At the r2SCAN+rVV10, without spin-orbit coupling, at 300 K level, GeSiTe3 (C2/m) shows an electron DOS mass of 0.78 m0 and a hole DOS mass of 1.13 m0.
At the a calculation of effective masses (r2SCAN on HSE06's structure, without spin-orbit coupling) level, monoclinic O8SnTi3 (P2) shows an electron DOS mass of 1.94 m0, a hole DOS mass of 3.48 m0, an average effective mass of holes of 3.48 m0, a minimum interband spacing to the next-higher band over near-edge electron states of 0.32 eV, an effective electron mass mn* in the direction of lowest mass of 0.98 m0 and a heaviest principal electron mass of 3.86 m0.
At the a calculation of effective masses (r2SCAN on HSE06's structure, without spin-orbit coupling) level, monoclinic Ba3MoO6 (P21/c) shows an electron DOS mass of 1.10 m0, a hole DOS mass of 9.44 m0, an average effective mass of holes of 4.62 m0, a minimum interband spacing to the next-higher band over near-edge electron states of 0.00 eV, an effective electron mass mn* in the direction of lowest mass of 0.77 m0 and a heaviest principal electron mass of 1.50 m0.
According to r2SCAN, SnSi3O8 (P3221) has an electron DOS mass of 0.70 m0, a hole DOS mass of 10.53 m0, a minimum interband spacing to the next-higher band over near-edge electron states of 0.87 eV, an effective electron mass mn* in the direction of lowest mass of 0.66 m0, a heaviest principal electron mass of 0.76 m0 and an absolute CBM offset between spin channels of 0.00 eV.